Computed values

Formula; Symmetry; Case; Method; Remark; Result
gaseous AlMe(tBu); -; name: (tert-butyl)(methyl)aluminium; binary-encounter-Bethe (BEB) theory on G0W0 levels//ωB97X-D3(BJ); not checked against measurements; "σ_ion (total, electron impact, 50 eV) 18.7 Å²; σ_ion (total, electron impact, 70 eV) 19.2 Å²; σ_ion (total, electron impact, 100 eV) 18.2 Å²; σ_ion (total, electron impact, 200 eV) 13.9 Å²; σ_ion (total, electron impact, 500 eV) 7.94 Å²; σ_ion (total, electron impact, 1000 eV) 4.76 Å²"
CH3CH(CH3)OH* → CH3CH(CH2)OH* + H* on Cp-precovered Rh(111) (1.9 Cp/nm²); -; 1.57 nm² cell; RPBE//rev-vdW-DF2; the reactant is unbound in this method, so this means little; intrinsic activation energy of the surface step, from the adsorbed reactant 1.20 eV
m-hafnium(IV) oxide; -; interstitial Mn; DD-RSH-CAM; "a lower state may be missing; less sure for a partly filled d or f shell; a charge may not be stable; the carriers may be the host's own; this method missed its lab check"; (3+/4+) charge transition level above the VBM 0.16 eV
ferroelectric lithium metaniobate; -; interstitial F; HSE06; "a lower state may be missing; the guest may have taken a host atom's site; a charge may not be stable; the host's gap is unsure; this method missed its lab check"; "(2+/3+) charge transition level above the VBM 1.46 eV; (2+/3+) charge transition level below the CBM 3.67 eV; (+/2+) charge transition level above the VBM 1.69 eV; (+/2+) charge transition level below the CBM 3.44 eV"
SrZrO3 perovskite (2 Y_Zr + 1 O vacancy per 8 f.u.); -; lowest arrangement found, stress-free, space group Pm, pseudocubic axes a ≤ b ≤ c, single domain at 0 K and fixed strain; PBEsol; "the same calculation in r2SCAN+rVV10 missed its lab check; the cell is polar, so this may be a frozen ferroelectric's response"; "isotropic average of the static dielectric tensor 35.1; static dielectric constant along a 44.8; static dielectric constant along b 29.4; static dielectric tensor component εcc 31.1"
NiF2 (110) surface; -; reaction Ni(Me2amd)* + F* + H(Me2amd)(g) → Ni(Me2amd)2* + HF(g) (Me2amd = N,N'-dimethylacetamidinate) at a top Ni atom (originally bonded to 5 F), 1.20 nm² cell; RPBE//r2SCAN+rVV10; "not checked against measurements; crowded by its periodic images"; reaction energy of the ligand uptake step 2.19 eV
SiH3(NMe2) adsorbed on amorphous Ta2O5 with 4.7 OH per nm²; -; coverage 0.79 per nm², intact; r2SCAN+rVV10; "one small patch, and a learned potential made the glass; the surface is metastable, as it has a lower form"; "net atoms-in-molecules (Bader) charge on the adsorbate 0.11 e; shift in the local vacuum level above the surface upon adsorption -0.24 eV"
antipolar orthorhombic (Pbca) Hf0.5Zr0.5O2 with Sr on 6.25% of the cation sites and Nb on 12.5% of the cation sites; -; stress-free, one quasi-random Hf13Zr13Nb4Sr2O64 cell; HSE06 on r2SCAN+rVV10 geometries; not checked against measurements; "shift of the highest occupied level from its position in the polar Pca2_1 phase, using anion alignment 0.36 eV; CBM relative to the polar Pca21 phase's CBM, anion-aligned -0.15 eV"
single niobium adatom on the bare NiSi(010) surface indexed in the Pnma setting with b as the smallest lattice parameter; -; -; RPBE; "the same calculation in r2SCAN+rVV10 missed its lab check on barriers; probably depends on the cell's size; the thin slab distorts; the surface is metastable, as it has a lower form"; hopping barrier in the direction with the second-lowest diffusion barrier 2.701 eV
non-crystalline In–Ga–Zn oxide with [In]:[Ga]:[Zn] = 5:1:6; -; "O atom (bonded to 2 In and 1 Zn; 3.64 Å from the defect) at an O vacancy (charge 0; the missing O was bonded to 3 In and 1 Zn; nearest metals Zn at 1.6 Å, In at 2.1 Å, In at 2.3 Å, In at 2.8 Å and In at 2.9 Å)"; LAK on r2SCAN geometries; "such values missed their lab check; a learned potential made the glass"; ¹⁷O QCC (C_Q) 4.03 MHz
aqueous conversion of [VCl2(OH)2(H2O)2]⁻ (octahedral, triplet) to [VCl2(OH)2(H2O)]⁻ (trigonal bipyramidal, triplet); -; balanced by liquid water; ωB97M-V/SMD//B3LYP-D4 with no outer waters; not checked against measurements; Gibbs energy change under standard-state conditions at 25 °C -5.9 kJ mol⁻¹
non-crystalline In–Ga–Zn oxide with [In]:[Ga]:[Zn] = 1:3:6; -; "O atom (neighbours Ga at 1.86 Å (which has 4 O), Zn at 1.91 Å (4 O), Zn at 2.00 Å (4 O), Zn at 2.14 Å (5 O); 3.31 Å from the defect) at an O vacancy with one H 3.7 Å away (charge -1; as H on metal; the missing O was bonded to 1 Ga and 3 Zn; the metals nearest to the vacant site are Ga at 1.3 Å, Ga at 1.7 Å, Zn at 2.3 Å, Zn at 3.3 Å and Zn at 3.4 Å)"; HSE06 ΔSCF on r2SCAN geometries; "not checked against measurements; a learned potential made the glass; metals trap two of the electrons, and in HSE06 such forms are almost never as stable as charge +1; without the cell's charged background, about 0.2 eV higher per unit of positive charge"; O 1s core-level binding energy shift relative to the O average in the defect-free film -0.02 eV
a single Mn adatom on Al(111) under 1.5% of biaxial compression; -; -; r2SCAN+rVV10; -; "adatom–Al bond length (shortest) at the lowest-barrier diffusion transition state 2.61 Å; adatom height at the transition state of the easiest hop, relative to the clean surface's outermost atom 2.00 Å; unsigned Hirshfeld spin moment of the adatom in the transition state for the easiest hop 4.74 μ_B"
intermediate in the gas-phase ligand metathesis IrF6 + In(CH3)3 → Ir(CH3)F5 + In(CH3)2F; -; quartet, whose only reacting bonds are the old Ir-F and the new In-F; r2SCAN-D4//ωB97X-D3(BJ); "not checked against measurements; strong spin-orbit coupling is left out"; enthalpy at 298 K with respect to the infinitely separated reactants -161.0 kJ mol⁻¹
α-quartz silicon(IV) oxide; -; interstitial Cu neighboring a Zr dopant on a Si site, charge +2, spin 1/2, about C1 symmetry, nucleus: Zr with 4 O at 1.88 to 2.06 Å, part of the defect, 3.0 Å from the atom with the most spin; DD-PBE0 on HSE06 geometries; not checked against measurements; ⁹¹Zr quadrupole coupling constant CQ -81.6 MHz
CuAu-I ordered InGaAs2; P-4m2; Pd on Ga's site, net spin 1 μB at charge 0 and 0 μB at charge -1; HSE06; such energies were too low in their lab check; "vertical transition energy for radiative electron capture, initial charge state 0 0.13 eV; vertical photoionization energy for electron emission from charge state -1 0.40 eV; vertical emission energy for radiative hole capture at charge state -1 0.23 eV; Franck-Condon photoionization energy for hole release from charge 0 0.50 eV"
ZrSiO4; I41/amd; La on Zr's site next to a vacancy of O, charge +2, spin 1/2, about C1 symmetry, nucleus: Zr with 8 O at 2.05 to 2.31 Å, 2.12 Å from the atom with the most spin; HSE06; "the defect's images may have set the spin's place; the isotropic part is numerically unsure by about 3 MHz; the isotropic part lacks core polarization"; "smallest-magnitude principal value of the ⁹¹Zr hyperfine tensor 10.1 MHz; zirconium-91 principal hyperfine coupling (intermediate in magnitude) 10.7 MHz; zirconium-91 principal hyperfine coupling (largest in magnitude) 11.8 MHz"
gas-phase dissociative electron attachment e⁻ + YCp2H → YCpH⁻ + Cp; -; -; r2SCAN-D4//ωB97X-D3(BJ); not checked against measurements; reaction threshold energy from thermochemistry at 0 K 3.75 eV
Ag_3 on β-Si3N4(10-10) (4.5 NH2 nm⁻² and 4.5 NH nm⁻²); -; lowest form found, unreacted with the surface; rev-vdW-DF2; the same calculation in r2SCAN+rVV10 missed its lab check; "Eb/n relative to isolated adatoms (positive = attractive) 1.06 eV; E/atom above the bulk metal 1.17 eV; E_bind per atom, free-atom reference (positive = stable) 1.60 eV"
(10-10)-oriented AlN whose outermost Al atoms each carry one OH and whose outermost N atoms each carry one H; -; "Cl atom (bonded to Si; accepting an H bond from N; one of 2 alike) of intact adsorbed SiH2Cl2, coverage 1.08 per nm²"; r2SCAN on r2SCAN+rVV10 geometries; the surface is metastable, as it has a lower form; "ground-state Bader charge of Cl -0.78 e; atoms-in-molecules (AIM) charge on Cl with the core vacancy present and its charge counted 0.01 e; Bader electrons gained by the adsorbate upon core-hole creation (overestimates the charge transfer) 0.11; range of initial-state Cl 2p3/2 core-level shifts among like atoms (max − min) 0.07 eV"
Zn-Ti co-doped wurtzite GaN with 8.33% Zn and 8.33% Ti on the cation sites; -; (0001) film at -2% biaxial strain, one quasi-random Ga40Zn4Ti4N48 cell, uniform polarization reversal through the layered hexagonal structure; r2SCAN; not checked against measurements; "ΔEsw (switching barrier) 566.7 meV per formula unit; energy difference between the reversed and initial states at fixed dopant positions 2.2 meV per formula unit; half of the polarisation reversal 2P_s along the c-axis 139.6 μC/cm2"
Zn_Al defect near the interface between amorphous Al2O3 and the amorphous InGaZnO4 beneath it; -; 5.0 Å into the amorphous Al2O3 from interface 1, at a site bonded to 5 O; HISS; "one site in one model; not converged with the cell's size; the same calculation in HSE06 missed its lab check"; effective Hubbard correlation energy U of the defect at charge 0 1.65 eV
4H-carborundum; -; interstitial O neighboring a Mg dopant on a Si site, 4H polytype, charge -1, spin 1/2, on the quasi-cubic site of Si, about Cs symmetry, nucleus: O with 1 C at 1.35 Å, 1 Si at 1.63 Å and 1 Mg at 1.94 Å, part of the defect, 1.35 Å from the atom with the most spin; HSE06; -; "¹⁷O principal hyperfine coupling constant (smallest in magnitude) -7.32 MHz; ¹⁷O A-tensor eigenvalue of intermediate magnitude -8.73 MHz; largest-magnitude principal value of the ¹⁷O hyperfine tensor -58.2 MHz; core spin-polarisation contribution to A_iso(¹⁷O) 11.8 MHz"
clean Ru(0001) surface; -; C atom (bonded to 3 H and N) of intact adsorbed HNEtMe, coverage 0.99 per nm²; PBEsol ΔSCF on r2SCAN+rVV10 geometries; not checked against measurements; core-level C 1s binding-energy shift (relative to C bonded to 3 H and N in gaseous HNEtMe, after adding the adsorbate-free surface's work function) -0.68 eV
hydroxylated rutile SnO2(110), with 4.7 terminal OH and 4.7 bridging OH per nm²; -; ordered monolayer of the aminosilane C8H21NSi (O-H* + R-SiMe2(NMe2) → O-SiMe2R* + HNMe2, R = butyl), 3.11 molecules per nm², 2 per cell; rev-vdW-DF2; "this kind of calculation missed its lab check; sensitive to the slab's thickness; such changes were mostly too negative"; ΔΦ (vacuum level shift, no band bending) -0.42 eV
Al3Hf intermetallic; I4/mmm; freestanding NW (wire axis ∥ [110], D = 0.56 nm), D022 structure, 8 atoms per repeat, as Al6Hf2; PBEsol on rescaled r2SCAN geometries; "this method missed its lab check on elements' work functions; partly reconstructed from the ideal cut"; work function Φ 3.71 eV
bare InP(110) surface; -; etch step PF3(g) → F (on 1 In) + PF2 (on 1 P) (PF3 breaking its P-F bond), 1.47 nm² cell; transition-state theory on ωB97M-V//r2SCAN+rVV10; "not checked against measurements; the saddle may be that of another motion"; "log10 of the rate per vacant site in s⁻¹ for barrier crossing from the gas phase, 1 Torr and 25 °C -2.5; log10 of the rate per vacant site in s⁻¹ for barrier crossing from the gas phase, 1 Torr and 250 °C -0.8; log10 of the rate per vacant site in s⁻¹ for barrier crossing from the gas phase, 1 Torr and 600 °C 0.3; log10 k (k in s⁻¹) at 25 °C, starting from the adsorbed state 2.3; log10 k (k in s⁻¹) at 250 °C, starting from the adsorbed state 6.5; log10 k (k in s⁻¹) at 600 °C, starting from the adsorbed state 8.7"
layer of atomic O on the Si-terminated MnP-type RhSi(011) surface; -; axes b < a < c, 5.1 O atoms/nm²; r2SCAN+rVV10 on rescaled rev-vdW-DF2 geometries; "the same calculation in rev-vdW-DF2 missed its lab check on pure metals; metastable, as a structure with a displaced host atom lies lower"; mean adsorption energy per O atom, O taken from gaseous H2O minus H2, negative if exothermic -0.22 eV
vacancy on the Si site near the interface of SiO2 and relaxed Si0.75Ge0.25 (001); -; 1.2 Å into the Si0.75Ge0.25 from interface 1, at a site bonded to 1 Ge + 1 O + 2 Si; HSE06; "one site in one model; shallow levels aren't counted; includes a wider rearrangement of the stack; the carrier is trapped on other atoms nearby; its rebonding leaves an atom further out short of a bond"; "lowest-energy charge state with the Fermi level at the Si0.75Ge0.25 valence band edge 1 e; equilibrium charge state with EF at the conduction band edge of Si0.75Ge0.25 -2 e"
polar orthorhombic (Pca21) ZrO2 with Y on 6.25% of the cation sites and V on 6.25% of the cation sites; -; stress-free, one quasi-random Zr28Y2V2O64 cell, uniform polarization reversal through the tetragonal structure; PBEsol; "not checked against measurements; probably an upper bound"; ΔEsw (switching barrier) 8.4 meV per formula unit
non-crystalline In–Ga–Zn oxide with [In]:[Ga]:[Zn] = 2:1:2; -; "O atom (bonded to 2 In, 1 Ga and 1 Zn; 3.63 Å from the defect) at interstitial H (charge -1; as a hydroxyl; nearest metals Zn at 2.4 Å, In at 2.5 Å, Zn at 2.6 Å, Zn at 3.0 Å and In at 3.0 Å)"; HSE06 on r2SCAN geometries; "such values missed their lab check; a learned potential made the glass; it may ionize in a larger cell; metals trap two of the electrons, and in HSE06 such forms are almost never as stable as charge +1; includes a lasting rearrangement of the glass"; ¹⁷O QCC (C_Q) 2.67 MHz
CO adsorbed on GaAs(110), with one OH on each top Ga and one H on each top As; -; coverage 0.74 per nm², intact; RPBE-D3//r2SCAN+rVV10; "not checked against measurements; the surface is metastable, as it has a lower form; at best metastable, as a reacted form is lower in r2SCAN+rVV10"; E_ads (negative for stable adsorption) -0.18 eV